According to binary-encounter-Bethe (BEB) theory on G0W0 levels//ωB97X-D3(BJ), gaseous NH (name: imidogen) (remark: not checked against measurements) has an electron-impact TICS at 15 eV of 0.108 Å², an electron-impact TICS at 20 eV of 0.569 Å², an electron-impact TICS at 30 eV of 1.25 Å², an electron-impact TICS at 50 eV of 1.92 Å², an electron-impact TICS at 70 eV of 2.12 Å² and an electron-impact TICS at 100 eV of 2.14 Å².
According to binary-encounter-Bethe (BEB) theory on G0W0 levels//ωB97X-D3(BJ), gaseous MoO2F2 (name: difluorodioxomolybdenum) (remark: not checked against measurements) has an electron-impact TICS at 15 eV of 0.242 Å², an electron-impact TICS at 20 eV of 1.73 Å², an electron-impact TICS at 30 eV of 4.49 Å², an electron-impact TICS at 50 eV of 7.37 Å², an electron-impact TICS at 70 eV of 8.58 Å² and an electron-impact TICS at 100 eV of 9.09 Å².
At the binary-encounter-Bethe (BEB) theory on G0W0 levels//ωB97X-D3(BJ) level, gaseous CF2Cl2 (name: dichlorodifluoromethane) (remark: not checked against measurements) shows an electron-impact TICS at 15 eV of 0.654 Å², an electron-impact TICS at 20 eV of 2.48 Å², an electron-impact TICS at 30 eV of 5.68 Å², an electron-impact TICS at 50 eV of 8.79 Å², an electron-impact TICS at 70 eV of 9.76 Å² and an electron-impact TICS at 100 eV of 9.87 Å².
At the binary-encounter-Bethe (BEB) theory on G0W0 levels//ωB97X-D3(BJ) level, gaseous SnMeF3 (name: trifluoro(methyl)tin) (remark: not checked against measurements) shows an electron-impact TICS at 15 eV of 0.140 Å², an electron-impact TICS at 20 eV of 1.82 Å², an electron-impact TICS at 30 eV of 4.86 Å², an electron-impact TICS at 50 eV of 7.91 Å², an electron-impact TICS at 70 eV of 9.01 Å² and an electron-impact TICS at 100 eV of 9.34 Å².
According to binary-encounter-Bethe (BEB) theory on Hartree-Fock orbitals with an ωB97M-V threshold, gaseous RuO3F2 (name: difluorotrioxoruthenium) (remark: not checked against measurements; its ionization threshold is unsure; spin-contaminated) has an electron-impact TICS at 15 eV of 0.0737 Å².
According to binary-encounter-Bethe (BEB) theory on G0W0 levels//ωB97X-D3(BJ), gaseous TiF(OH)3 (name: fluorotrihydroxotitanium) (remark: not checked against measurements) has an electron-impact TICS at 15 eV of 0.738 Å², an electron-impact TICS at 20 eV of 2.80 Å², an electron-impact TICS at 30 eV of 5.98 Å², an electron-impact TICS at 50 eV of 9.15 Å², an electron-impact TICS at 70 eV of 10.3 Å² and an electron-impact TICS at 100 eV of 10.7 Å².